Calculations on CO adsorbed on Si(100)-(2×1), with one OH and one H on each dimer, and every OH on the same side of the row (coverage 0.85 per nm², intact) with r2SCAN+rVV10 (remark: not checked against measurements; at best metastable, as a reacted form is lower in r2SCAN+rVV10) yield an adsorption energy (negative if bound) of -0.21 eV.
With vdW-DF2, we obtain for atomic H adsorbed on clean Pt(111) (coverage of 0.94 × 10¹⁴ cm⁻²) (remark: the same calculation in r2SCAN+rVV10 missed its lab check) an adsorption energy (negative if bound) of -2.60 eV and an adsorption energy (against half a free H2 molecule) of -0.16 eV.
With vdW-DF2, we obtain for the HI adsorption complex on clean W(110) (0.88 intact molecules per nm²) (remark: the same calculation in r2SCAN+rVV10 missed its lab check; at best metastable, as a reacted form is lower in r2SCAN+rVV10) an adsorption energy (negative if bound) of -0.30 eV.
Calculations on MeSO3H adsorbed on TiN(111), with a full layer of O in the places of the next N, and H on one O in three (1.08 intact molecules per nm²) with r2SCAN+rVV10 (remark: not checked against measurements; an idealized termination; at best metastable, as a reacted form is lower in r2SCAN+rVV10) yield an adsorption energy (negative if bound) of -1.15 eV.
With rev-vdW-DF2, we obtain for CH3 adsorbed on Cu(111) (remark: this method missed its lab check) an adsorption energy (negative if bound) of -1.63 eV and a formation energy (against CH4(g) and H2(g)) of 0.83 eV.
With RPBE//rev-vdW-DF2, we obtain for adsorbed SiH$_{4}$ on Sc–Si-terminated ScSi(010) (lattice constants ordered c < a < b) (remark: the same calculation in rev-vdW-DF2 missed its lab check) an adsorption energy (negative if bound) of -0.63 eV.
With rev-vdW-DF2, we obtain for MoO$_{2}$Br on Si-terminated tetragonal MoSi$_{2}$(112) in the presence of preadsorbed oxygen (12.1 × 10¹⁴ atoms/cm²) (cell cross-section 1.24 nm^2) (remark: this method missed its lab check on clean surfaces; the surface itself rearranges; the layer has a lower arrangement that the search missed; may include a further rebuilding of the surface) an adsorption energy (negative if bound) of -2.55 eV and a change in adsorption energy from the clean surface (positive if weaker) of 2.35 eV.
With RPBE-D3//r2SCAN+rVV10, we obtain for α-cristobalite SiO$_{2}$(101) (4.9 single silanols per nm²) with adsorbed SiF$_{3}$ (0.61 intact molecules per nm²) (remark: the same calculation in r2SCAN+rVV10 missed its lab check; at best metastable, as a reacted form is lower in r2SCAN+rVV10) an adsorption energy (negative if bound) of -0.24 eV.
With optB88-vdW//rev-vdW-DF2, we obtain for MoOI$_{2}$ adsorbed on the Mo(110) surface (remark: the same calculation in rev-vdW-DF2 missed its lab check; some starts fell apart, so it may be short-lived) an adsorption energy (negative if bound) of -6.12 eV and a formation energy (against Mo(s), HI(g), H2O(g) and H2(g)) of -5.46 eV.
Calculations on Ni(CO)$_{4}$ adsorbed on the Ni(111) surface with r2SCAN+rVV10//rev-vdW-DF2 (remark: the same calculation in rev-vdW-DF2 missed its lab check; some starts fell apart, so it may be short-lived) yield an adsorption energy (negative if bound) of -3.07 eV and a formation energy (against Ni(s), CH4(g), H2O(g) and H2(g)) of 6.25 eV.
With ωB97M-V//r2SCAN+rVV10, we obtain for WF6 adsorbed on amorphous Al2O3 with 7.2 F per nm² (coverage 0.90 per nm², intact) (remark: not checked against measurements; one small patch, and a learned potential made the glass; the surface is metastable, as it has a lower form; a bond of the surface opens) an adsorption energy (negative if bound) of -1.99 eV.
Calculations on H2 adsorbed on Ru(0001) precovered with 1.9 dmpd per nm² (1.59 nm² cell, dmpd: 2,4-dimethylpentadienyl) with RPBE//rev-vdW-DF2 (remark: the same calculation in rev-vdW-DF2 missed its lab check on clean surfaces; an adsorbed state may be short-lived) yield an adsorption energy (negative if bound) of 0.02 eV.
Calculations on SiF3I adsorbed on Ni/Si-terminated NiSi(111) with optB88-vdW//rev-vdW-DF2 (remark: the same calculation in rev-vdW-DF2 missed its lab check) yield an adsorption energy (negative if bound) of -0.48 eV and a formation energy (against HF(g), SiH4(g), HI(g) and H2(g)) of -5.07 eV.
With r2SCAN+rVV10, we obtain for Ti(OiPr)4 adsorbed on bare AlN(10-10) (0.59 intact molecules per nm²) (remark: not checked against measurements) an adsorption energy (negative if bound) of -5.54 eV.
Calculations on ZnEt2 adsorbed on hydroxylated monoclinic HfO2(001), with 7.6 bridging OH per nm² (0.95 intact molecules per nm²) with r2SCAN+rVV10 (remark: not checked against measurements) yield an adsorption energy (negative if bound) of -1.18 eV.
Calculations on atomic N adsorbed on hydroxylated anatase TiO2(001), with 4.7 terminal OH per nm² (coverage of 0.78 × 10¹⁴ cm⁻²) with HSE06-D3//r2SCAN+rVV10 (remark: not checked against measurements; the real surface's reconstruction is left out; at best metastable, as a reacted form is lower in r2SCAN+rVV10; a bond of the surface opens) yield an adsorption energy (negative if bound) of -1.38 eV and an adsorption energy (against half a free N2 molecule) of 3.53 eV.